First-principles data

Formula	Space group	Case	lab value	Theory	Remark	Result
YScTe2SeS	P-1	-	-	r²SCAN	-	density 5.10 g/cm³; cohesive energy 4.61 eV/atom
CsGeI3 (cesium germanium iodide)	R3m, no. 160	-	-	r2SCAN+rVV10	-	density 4.61 g/cm³; energy above competing phases -15 meV/atom; cohesive energy 2.75 eV/atom
CsCl-type PdIn (221)	-	-	-	GGA-PBEsol	-	surface energy 1.1 J/m²
LiGaO2 (lithium gallate)	Pmc2_1, no. 26	-	LiGaO2 (Pna21): band gap 5.2 eV	HSE	-	calculated band gap 4.9 eV
YCuZn12	Fm-3c, no. 226	-	-	DFT-LDA	-	calculated band gap 0.0 eV
Zr6N5	P4/mmm, no. 123	-	-	PBEsol with the coupling to phonons	-	Sommerfeld coefficient γ 30.35 mJ/(mol K²)
LaZn10Al (210)	I4_1/amd, no. 141	-	-	r²SCAN	-	surface energy 1.1 J/m²
NaCuO2 (sodium cuprate(III))	Cmcm, no. 63	temperature: 300	-	Boltzmann equation in r2SCAN+U	-	mean lattice thermal conductivity at 300 K by the Boltzmann equation in r2SCAN+U 14.92 W/(m K); lattice thermal conductivity in r2SCAN+U at 300 K in the worst direction 5.01 W/(m K); ratio of the lattice thermal conductivity in r2SCAN+U at 300 K in the best direction to that in the worst 6.6; mean width of the phonons, as a share of their frequency, in r2SCAN+U at 300 K 2.0 %; share of the lattice thermal conductivity that is tunnelling between modes at 300 K by the Boltzmann equation in r2SCAN+U 2.02 %
Lu4TiSn3O14	R-3m, no. 166	-	-	MPB, on r2SCAN with the gap of HSE06	-	shortest wavelength at which a waveguide's dispersion is anomalous 588 nm
Fe4AsTe3	P-43m, no. 215	double counting: fixed, bands: r2scan, kelvin: 600	-	r2SCAN+DMFT at 600 K with a fixed double counting, paramagnetic, with an assumed rate for phonons	-	resistivity at 600 K by DMFT 282 μΩ cm; paramagnet's Seebeck coefficient at 600 K by DMFT -7 μV/K
Gd3LuGe4O14	R-3m, no. 166	-	-	HSE06, on the structure from r2SCAN, of the electrons alone, at long wavelengths	-	birefringence 0.000; refractive index 2.005
RbAuS	Cmcm, no. 63	carriers: holes	-	full matrix elements in PBEsol, on HSE06's bands	-	hole mobility from full matrix elements 7 cm²/(V s)
Nb2Si3As	P4mm, no. 99	-	-	r²SCAN	-	calculated band gap 0.0 eV
CuBe2BS4	I-4, no. 82	-	-	r²SCAN	-	formation energy -0.8 eV per atom
PbSn2GeTe4	Cm, no. 8	-	-	r2SCAN+rVV10	-	lattice thermal conductivity along a at 300 K by the Boltzmann equation in r2SCAN 0.69 W/(m K); lattice thermal conductivity along b at 300 K by the Boltzmann equation in r2SCAN 1.01 W/(m K); lattice thermal conductivity along c at 300 K by the Boltzmann equation in r2SCAN 0.87 W/(m K); free path beyond which half of the heat is carried at 300 K by the Boltzmann equation in r2SCAN 8.0 nm; mean lattice thermal conductivity with one isotope of each element at 300 K by the Boltzmann equation in r2SCAN 0.84 W/(m K); share of the heat-carrying phonons' scattering that is by four-phonon collisions at 300 K by the Boltzmann equation in r2SCAN 16.4 %
CuHfO3	P2_1/c, no. 14	-	-	r2SCAN+U	the magnetic order is undecided	largest atomic moment 0.70 μB; magnetisation 0.21 T; lead of parallel spins over the best other order 0.0 meV per magnetic atom